| Crystal | Symmetry | Case | Method | Remark | Result |
|---|---|---|---|---|---|
| (111)-oriented TiN with O on every N site of the next growth layer and H attached to one of every three such O atoms | - | Zn atom (in C2H5Zn; bonded to C, and to 3 O of the surface) of the adsorbed product of the step O-H* + ZnEt2 → O-ZnEt* + C2H6, areal coverage of 1.08 per square nanometer | r²SCAN ΔSCF on r²SCAN+rVV10 geometries | not checked against measurements; an idealized termination; the product may have lower forms | work-function-corrected Zn 2p3/2 core-level shift relative to Zn bonded to 2 C in gaseous ZnEt2 (adsorbate-free surface Φ added) -2.53 eV; initial-state part of the Zn 2p3/2 shift (relative to Zn bonded to 2 C in gaseous ZnEt2, after adding the adsorbate-free surface's work function) -0.85 eV; final-state (screening) part of the Zn 2p3/2 shift (relative to Zn bonded to 2 C in gaseous ZnEt2, after adding the adsorbate-free surface's work function) -1.68 eV |
| aqueous conversion of [In(C5H7O2)2(H2O)2]⁺ (octahedral, singlet, ligand bound by 4 carbonyl O) to [In(C5H7O2)2(H2O)3]⁺ (capped trigonal prismatic, singlet, ligand bound by 4 carbonyl O) | - | balanced by liquid water; ligand, in any protonation state: acetylacetonate | LC-ωPBE-D3(BJ)/SMD//B3LYP-D4 with no outer waters | not checked against measurements | standard Gibbs free energy change at 25 °C 27.0 kJ/mol |
| bare Ir(111) surface | - | C atom (bonded to H, O and 2 C; one of 4 alike) of intact adsorbed Ti(OiPr)4, areal coverage of 0.63 per square nanometer | r²SCAN ΔSCF on r²SCAN+rVV10 geometries | its lab check passed, but had no case like this | C 1s BE (vs. E<sub>F</sub>, one-point calibration to experiment) 285.84 eV |
| H-passivated Si(100)-2×1 surface made up of H–Si–Si–H dimers | - | band of the Si-H stretch of SiH bonded to three Si (the lower in wavenumber of 2 such; one mode per cell) at the reacting site after the step Si-H* + Hf(NEt2)4 → Si-Hf(NEt2)3* + HNEt2, A<sub>cell</sub> = 1.2 nm² | DFT-PBEsol | not checked against measurements; the product may have lower forms | IR intensity per cell with the field normal to the surface 10 km/mol |
| interstitial Zr in amorphous W<sub>4</sub>N | - | starting positions at the largest voids, after relaxation, mean over sites | DFT-r2SCAN | a learned potential made the glass | atoms-in-molecules (AIM) charge on Zr at the saddle of the easiest diffusion jump 1.42 e; V<sub>B</sub>(Zr) at the TS of the lowest-E<sub>a</sub> hop 13.1 Å³; magnetic moment of Zr at the saddle point of the jump with the lowest migration barrier 0 μ_B; nearest-neighbor distance of Zr at the saddle point of the lowest-barrier hop 2.17 Å |
| Mo(110)-supported Fe3 cluster | - | most stable horizontal arrangement | r²SCAN+rVV10 | - | minimum Fe-Fe interatomic distance in the cluster 2.52 Å; distance to the nearest surface Mo atom 2.40 Å; Q<sub>Bader</sub> of the cluster -0.12 e; net spin magnetisation of the cluster by Hirshfeld partitioning 9.3 μ_B; cluster/support interaction energy with the isolated cluster kept at its adsorbed geometry (positive for attraction) 9.63 eV |
| zinc-blende gallium arsenide | - | interstitial platinum (Pt<sub>i</sub>), zero net charge | DFT-PBEsol | rough, as an atom is too loosely held to be harmonic | Pt self-force constant along the softest principal axis 1.5 eV/Å²; Pt self-force constant in the principal direction of intermediate stiffness 7.0 eV/Å²; on-site force constant of Pt along the stiffest direction 7.0 eV/Å² |
| dissociative electron attachment to gas-phase SeH(NiPr<sub>2</sub>) yielding H⁻ and Se(NiPr<sub>2</sub>) | - | - | CCSD(T)//ωB97X-D3(BJ) | not checked against measurements | E<sub>th</sub> (thermochemical, 0 K) 1.89 eV |
| As<sub>2</sub>Se<sub>3</sub> with an amorphous structure | - | one He atom, most stable location in one simulation box, center-to-nearest-atom distance in undisturbed glass: 2.81 Å, shortest contact: He···Se 3.12 Å | PBE0-D3(BJ) on r²SCAN+rVV10 geometries | not checked against measurements; a learned potential made the glass | E(host + dissolved gas) − E(host) − E(free gas) 0.00 eV |
| lanthanum and chlorine co-doped monoclinic Hf<sub>0.5</sub>Zr<sub>0.5</sub>O<sub>2</sub> (P21/c) with cation-site and anion-site dopant fractions of 6.25% and 3.12% respectively | - | no applied stress, one SQS realization with cell contents Hf<sub>15</sub>Zr<sub>15</sub>La<sub>2</sub>O<sub>62</sub>Cl<sub>2</sub> | r²SCAN+rVV10 | - | average Born effective charge of La 4.33 e; average Born effective charge of Hf 5.18 e; average Born effective charge of Zr 5.24 e; average Born effective charge of O -2.62 e; average Born effective charge of Cl -1.22 e |
| HfZrO4 | Pc | Al on Zr's site next to Al on Zr's site, polar orthorhombic phase, Hf and Zr in alternate (001) planes, charge -1, spin 1/2, about C1 symmetry, nucleus: Zr with 7 O at 2.04 to 2.32 Å, 3.55 Å from the atom with the most spin | DD-PBE0 on HSE06 geometries | this charge is never the stable one; the isotropic part is numerically unsure by about 3 MHz; the isotropic part lacks core polarization | isotropic hyperfine parameter a for zirconium-91 4.24 MHz |
| amorphous indium zinc oxide with an atomic In:Zn ratio of 1:3 | - | H atom (neighbours Zn at 1.61 Å (which has 3 O), Zn at 1.66 Å (2 O); nearest O at 2.56 and 2.63 Å) at an O vacancy holding one H (charge 0; as H on metal; the missing O was bonded to 1 In and 3 Zn; nearest metals Zn at 1.6 Å, In at 2.1 Å, Zn at 2.1 Å, Zn at 2.1 Å and Zn at 3.1 Å) | HSE06 on r²SCAN geometries | a learned potential made the glass; it may ionize in a larger cell; this form is never the stable one in HSE06 | l = 0 component of the spin population in the atom's PAW augmentation sphere 0.039 electrons |
| perovskite cell of 8 BaTiO<sub>3</sub> units with co-substitution of 4 Ba by Na and 4 Ti by Ta | - | one SQS, stress-free, space group Cc, pseudocubic axes a ≤ b ≤ c, single domain at 0 K and fixed strain | r²SCAN+rVV10 with PBEsol's Born charges and ε∞ | this method missed its lab check; a very soft mode makes the permittivity uncertain along one axis; the cell is polar, so this may be a frozen ferroelectric's response; its force constants are noisier than usual | smallest eigenvalue of the static dielectric tensor 102; middle eigenvalue of ε<sub>static</sub> 164; largest principal static dielectric constant 232 |
| baddeleyite (zirconia) | - | germanium on the zirconium site adjacent to niobium on the zirconium site (Ge<sub>Zr</sub>–Nb<sub>Zr</sub>), charge 0, spin 1/2, about C1 symmetry, nucleus: O with 1 Ge at 1.84 Å and 2 Zr at 2.07 to 2.17 Å, 1.84 Å from the atom with the most spin | DD-PBE0 on HSE06 geometries | this charge is never the stable one | ¹⁷O isotropic hyperfine coupling constant -51.2 MHz; ¹⁷O dipolar hyperfine coupling T (A∥ = a<sub>iso</sub> + 2T) -13.8 MHz; ¹⁷O quadrupolar coupling constant C<sub>Q</sub> -3.90 MHz; Voronoi spin population of the atom 0.081 electrons |
| monoclinic hafnium oxide | - | niobium on the hafnium site adjacent to strontium on the hafnium site (Nb<sub>Hf</sub>–Sr<sub>Hf</sub>), charge -1, atom: Nb with 7 O at 1.87 to 2.29 Å, part of the defect | DFT-r2SCAN | - | Nb Bader charge q (ground state) 2.80 e |
| lone N ad-atom directly on RuAl(110), with no layer in between | - | - | r²SCAN+rVV10 | not checked against measurements; the program warned about an electronic state; the slab's magnetism may be an artefact | adatom adsorption energy, E<sub>ads</sub> = E(slab+atom) − E(slab) − E(atom) -5.784 eV |